First-principles data

pyrite-type cobalt phosphosulfide
functional: r2SCAN+rVV10
density: 5.18 g/cm³
energy above competing phases: 13 meV/atom
cohesive energy: 4.49 eV/atom
experimental value: CoPS (pyrite-type derivative): density 5.08 g/cm³ (298 K, tetragonal, X-ray density)

Mn4PSi (space group Pnma)
functional: DFT (r2SCAN)
density: 6.17 g/cm³
energy above competing phases: 11 meV/atom
cohesive energy: 3.93 eV/atom
states at Fermi level: 0.40 per eV per atom